DFT results

An O atom (bonded to 3 In; 3.09 Å from the defect) at interstitial H (charge -1; as a hydroxyl; nearest metals Zn at 2.5 Å, In at 2.6 Å, In at 2.6 Å, Zn at 2.9 Å and Ga at 3.0 Å) in amorphous In-Ga-Zn oxide (In:Ga:Zn = 2:2:1) was studied in r²SCAN (remark: not checked against measurements; a learned potential made the glass; metals trap two of the electrons, and in HSE06 such forms are almost never as stable as charge +1; includes a lasting rearrangement of the glass; without the cell's charged background, about 0.2 eV higher per unit of positive charge; with the core hole its sign may differ), where its initial-state O 1s core-level binding energy shift relative to the O average in the defect-free film equals -0.52 eV and its O 1s binding energy shift in the initial-state approximation, relative to the same atom without the defect equals -0.30 eV.

An O atom (bonded to 3 Ga; 3.74 Å from the defect) at interstitial H (charge -1; as a hydroxyl; nearest metals Ga at 2.4 Å, In at 2.4 Å, Zn at 2.4 Å, In at 2.7 Å and Ga at 3.4 Å) in non-crystalline InGaZnO4 formed by cooling at 3 kelvin per picosecond was studied in r²SCAN (remark: not checked against measurements; a learned potential made the glass; metals trap two of the electrons, and in HSE06 such forms are almost never as stable as charge +1; includes a lasting rearrangement of the glass; without the cell's charged background, about 0.2 eV higher per unit of positive charge; with the core hole its sign may differ), where its initial-state O 1s core-level binding energy shift relative to the O average in the defect-free film equals 0.00 eV and its O 1s binding energy shift in the initial-state approximation, relative to the same atom without the defect equals -0.21 eV.